DFT results

[rev-vdW-DF2] the reaction Ir(hfac)* → Ir(CF3C(O)CC(CF3)O)* + H* on Ir(211), hfac: hexafluoroacetylacetonate (remark: this method missed its lab check): activation barrier from the adsorbed reactant = 0.64 eV
[ωB97M-V/SMD//B3LYP-D4] third intermediate in the aqueous cleavage of the Si-N bond of SiF2-NH in the ring SiF2NH(SiH2NH)2 (a cluster model of silicon nitride) by acid hydrolysis with H3O⁺, 3 further explicit waters, etchant at 1 mol/L, associative path; at this point: adduct: Si-N Wiberg bond order (bond to the leaving group) = 0.42, intrinsic atomic orbital charge on the central Si = 1.91 e, intrinsic atomic orbital charge on the leaving N = -0.95 e, Si-O Wiberg bond order (new bond) = 0.66
[harmonic transition-state theory on RPBE//rev-vdW-DF2] N2H4* → NH2NH* + H* on Ru(0001) precovered with 9.8 NH/nm², A = 1.02 nm² (remark: the layer rearranges into a higher form than its reference, and a lower one may exist): log10 of the backward rate constant in s⁻¹ (300 °C, per site at unit coverages) = 11.3, log10 of the reaction probability per collision from the gas (300 °C, if the layer doesn't block it) = -14.5
[RPBE//rev-vdW-DF2] the reaction H2* → 2 H* on Mo(321) precovered with 16.2 Si per nm², 1.11 nm² cell: activation barrier from the adsorbed reactant = 0.78 eV, reverse activation barrier from the separately adsorbed products = 0.97 eV, energy of the transition state relative to the gas-phase reactant = 0.82 eV